Calculated properties

Task: estimate the B3LYP-D4/C-PCM result for aqueous-phase scission of the germanium–silicon bond in GeH<sub>2</sub>(SiH<sub>3</sub>)-SiH<sub>3</sub> (a molecular model for SiGe) by the HF<sub>2</sub>⁻ ion (with 6 extra water molecules treated explicitly, 1 mol L⁻¹ etchant, direct pathway involving no adduct) (remark: this method missed its lab check; ωB97M-V's barriers for Ge and SiGe are far above those from measured etch rates).
Answer: free-energy increase ΔG at 25 °C between the two states identified by ωB97M-V as setting the barrier 170.0 kJ mol⁻¹

Q: What does B3LYP-D4/C-PCM give for the aqueous cleavage of the Al-O bond of [Al(OH)3-OSi(OH)3]⁻ (a cluster model of a silicate of Al) by HF with H3O⁺ (3 further explicit waters, etchant at 1 mol/L, its parts already together, a path on which the metal first binds the new group) (remark: this method missed its lab check; the metal has fewer neighbors than in many solids, so may react far more easily than its film; the metal may hold too few waters; ωB97M-V's barriers on metals are below measured ones; forms with a further bridge, which can be much lower, were left out)?
A: The free-energy increase ΔG at 25 °C between the two states identified by ωB97M-V as setting the barrier is 25.3 kJ mol⁻¹.

Q: What does B3LYP-D4/C-PCM give for the aqueous cleavage of the Si-O bond of Si(OH)-O at a corner of the cube Si8O12, whose other corners bear H (a cluster model of SiO2) by acid hydrolysis with H3O⁺ (3 further explicit waters, etchant at 1 mol/L, associative path) (remark: this method missed its lab check; probably too high, as the hydronium must stay beside the bond)?
A: The free-energy increase ΔG at 25 °C between the two states identified by ωB97M-V as setting the barrier is 103.3 kJ mol⁻¹.

Q: What does B3LYP-D4/C-PCM give for the aqueous oxidation of the Si-Si bond of Si(OH)3-SiH(SiH3)2 (a cluster model of silicon) by HO2⁻ (3 further explicit waters, etchant at 1 mol/L, multistep oxidation) (remark: this method missed its lab check)?
A: The free-energy increase ΔG at 25 °C between the two states identified by ωB97M-V as setting the barrier is 42.0 kJ mol⁻¹.

Q: What does B3LYP-D4/C-PCM give for Si–N bond cleavage in SiF<sub>3</sub>-NHCH<sub>3</sub> (a cluster model of SiCN) by F⁻ in aqueous solution (microsolvated by 3 extra waters, 1 mol/L etchant, associative route) (remark: this method missed its lab check; ωB97M-V's Si-N barriers are far below those from measured etch rates)?
A: The free-energy increase ΔG at 25 °C between the two states identified by ωB97M-V as setting the barrier is 50.7 kJ mol⁻¹.

Task: estimate the B3LYP-D4/C-PCM result for Si-N bond breaking by acid hydrolysis (H<sub>3</sub>O⁺ in water, Si3N4 cluster model Si(NH<sub>2</sub>)<sub>3</sub>-NH<sub>2</sub>) (microsolvated by 4 extra waters, 1 mol/L etchant, associative route) (remark: this method missed its lab check; ωB97M-V's Si-N barriers are far below those from measured etch rates).
Answer: free-energy increase ΔG at 25 °C between the two states identified by ωB97M-V as setting the barrier 25.1 kJ mol⁻¹

Task: estimate the B3LYP-D4/C-PCM result for the wet-etch step in which HF in water breaks the Al-O bond of the Al<sub>2</sub>O<sub>3</sub> cluster model Al(OH)F(H<sub>2</sub>O)-OAl(OH)<sub>2</sub>(H<sub>2</sub>O) (plus 3 explicit H2O, etchant conc. 1 M, route beginning with attachment of the incoming group to the metal) (remark: this method missed its lab check; the metal has fewer neighbors than in many solids, so may react far more easily than its film; the metal may hold too few waters; ωB97M-V's barriers on metals are below measured ones; forms with a further bridge, which can be much lower, were left out).
Answer: free-energy increase ΔG at 25 °C between the two states identified by ωB97M-V as setting the barrier 48.1 kJ mol⁻¹

Q: What does B3LYP-D4/C-PCM give for Si-N bond scission by aqueous H<sub>3</sub>PO<sub>4</sub> in SiF<sub>3</sub>-NHSiH<sub>3</sub> (a model cluster for Si3N4) (microsolvated by 4 extra waters, 1 mol/L etchant, associative route) (remark: this method missed its lab check; another path, with a much lower barrier, may be taken instead; ωB97M-V's Si-N barriers are far below those from measured etch rates)?
A: The free-energy increase ΔG at 25 °C between the two states identified by ωB97M-V as setting the barrier is 48.6 kJ mol⁻¹.

Q: What does B3LYP-D4/C-PCM give for the aqueous cleavage of the Si-O bond of SiF-O at a corner of the prism Si6O9, on the edge between its two triangles, whose other corners bear H (a cluster model of SiO2) by OH⁻ (microsolvated by 3 extra waters, 1 mol/L etchant, associative route) (remark: this method missed its lab check)?
A: The free-energy increase ΔG at 25 °C between the two states identified by ωB97M-V as setting the barrier is 36.5 kJ mol⁻¹.

Q: What does B3LYP-D4/C-PCM give for the cleavage of the Ge–Ge bond in the Ge cluster model GeH<sub>2</sub>(GeH<sub>3</sub>)-GeH<sub>3</sub> by aqueous OH⁻ (no extra explicit waters, [etchant] = 1 mol/L, by an associative mechanism) (remark: this method missed its lab check; with so few waters the barrier may be far off; ωB97M-V's barriers for Ge and SiGe are far above those from measured etch rates)?
A: The free-energy increase ΔG at 25 °C between the two states identified by ωB97M-V as setting the barrier is 71.8 kJ mol⁻¹.

Q: What does B3LYP-D4/C-PCM give for the cleavage of the Si-N bond in Si(NH<sub>2</sub>)<sub>2</sub>(OH)-NHSiH<sub>3</sub> (a Si3N4 model cluster) by aqueous F⁻ (no extra explicit waters, [etchant] = 1 mol/L, by an associative mechanism) (remark: this method missed its lab check; with so few waters the barrier may be far off; ωB97M-V's Si-N barriers are far below those from measured etch rates)?
A: The free-energy increase ΔG at 25 °C between the two states identified by ωB97M-V as setting the barrier is 69.4 kJ mol⁻¹.

Q: What does B3LYP-D4/C-PCM give for the aqueous cleavage of the Sc-N bond of Sc(OH)F(H2O)-NHSc(OH)2(H2O) (a cluster model of ScN) by HF with H3O⁺ (3 further explicit waters, etchant at 1 mol/L, its parts already together, a path on which the metal first binds the new group) (remark: this method missed its lab check; the metal has fewer neighbors than in many solids, so may react far more easily than its film; the metal may hold too few waters; ωB97M-V's barriers on metals are below measured ones; forms with a further bridge, which can be much lower, were left out)?
A: The free-energy increase ΔG at 25 °C between the two states identified by ωB97M-V as setting the barrier is 54.7 kJ mol⁻¹.

Q: What does B3LYP-D4/C-PCM give for the aqueous cleavage of the In-N bond of InCl2(H2O)-NHIn(OH)2(H2O) (a cluster model of InN) by F⁻ (3 further explicit waters, etchant at 1 mol/L, a path on which the metal first binds the new group) (remark: this method missed its lab check; the metal has fewer neighbors than in many solids, so may react far more easily than its film; the metal may hold too few waters; ωB97M-V's barriers on metals are below measured ones; forms with a further bridge, which can be much lower, were left out)?
A: The free-energy increase ΔG at 25 °C between the two states identified by ωB97M-V as setting the barrier is 71.5 kJ mol⁻¹.

Q: What does B3LYP-D4/C-PCM give for the wet-etch step in which OH⁻ cleaves the Ge-O bond of GeH(SiH<sub>3</sub>)<sub>2</sub>-OH, a cluster representing SiGe, in aqueous solution (microsolvated by 3 extra waters, 1 mol/L etchant, associative route) (remark: this method missed its lab check)?
A: The free-energy increase ΔG at 25 °C between the two states identified by ωB97M-V as setting the barrier is 41.2 kJ mol⁻¹.

Q: What does B3LYP-D4/C-PCM give for the wet-etch step in which aqueous H<sub>2</sub>O<sub>2</sub> breaks the Ge-O bond of the SiGe cluster model GeH(SiH<sub>3</sub>)<sub>2</sub>-OH while keeping its own O-O bond (with 3 extra water molecules treated explicitly, 1 mol L⁻¹ etchant, direct pathway involving no adduct) (remark: this method missed its lab check)?
A: The free-energy increase ΔG at 25 °C between the two states identified by ωB97M-V as setting the barrier is 84.1 kJ mol⁻¹.

Q: What does B3LYP-D4/C-PCM give for the aqueous cleavage of the Al-N bond of Al(OH)F(H2O)-NHAl(OH)2(H2O) (a cluster model of AlN) by HF (3 further explicit waters, etchant at 1 mol/L, a path on which the metal first binds the new group) (remark: this method missed its lab check; the metal has fewer neighbors than in many solids, so may react far more easily than its film; the metal may hold too few waters; ωB97M-V's barriers on metals are below measured ones; forms with a further bridge, which can be much lower, were left out)?
A: The free-energy increase ΔG at 25 °C between the two states identified by ωB97M-V as setting the barrier is 53.6 kJ mol⁻¹.